Computed values

[HSE06] BN (space group F-43m), O on N's site next to a vacancy of N, charge +1, spin 1/2, about Cs symmetry, nucleus: B with 3 N at 1.51 to 1.52 Å, 2.49 Å from the atom with the most spin, mean of 2 alike (remark: this charge is never the stable one; in a test radical the isotropic part was over 25% off the all-electron value): isotropic ¹¹B hyperfine coupling a = 33.9 MHz, axial ¹¹B hyperfine coupling b (A∥ = a + 2b) = 7.59 MHz
[r2SCAN on HSE06 geometries] α-GaN, B_Ga-In_Ga, charge +1, spin 1/2, about C1 symmetry, nucleus: B with 3 N at 1.51 to 1.54 Å, part of the defect, 2.78 Å from the atom with the most spin (remark: in a test radical the isotropic part was over 25% off the all-electron value): isotropic ¹¹B hyperfine coupling a = -0.22 MHz, axial ¹¹B hyperfine coupling b (A∥ = a + 2b) = 0.47 MHz